First-principles data

DFT-r2SCAN predicts that In₂O₃ in the Ia-3 structure with 1.56% substitution of In by Sb (4.8×10²⁰ cm⁻³) (periodic neutral impurity centers, 6 O in the first coordination shell, pristine r2SCAN lattice vectors, non-SOC calculation) (remark: not checked against measurements) has a rigid-band Fermi level above the CBM of the pristine host at the same electron density of 1.207 eV and a g(EF) of the undoped host in the rigid-band model at equal electron concentration of 1.6e+21 per eV per cm³.
harmonic transition-state theory on r²SCAN+rVV10//rev-vdW-DF2 predicts that the surface reaction SiBrCl₃(a) → SiCl₃(a) + Br(a) on the Si termination of HfSi(210) (unit cell axes b < c < a) (remark: the same calculation in rev-vdW-DF2 missed its lab check on barriers; the path may rise further; only an estimate, as no saddle converged) has a log10 of the forward rate coefficient in s⁻¹ at 200 °C of 10.1, a log10 of the forward rate coefficient in s⁻¹ at 300 °C of 10.5, a log10 of the forward rate coefficient in s⁻¹ at 400 °C of 10.9, a log10 of the reverse rate coefficient in s⁻¹ per surface site at 300 °C, for unit coverages of the reacting species of -8.7 and a common logarithm of the reaction probability per molecule striking the surface from the gas at 300 °C of -0.1.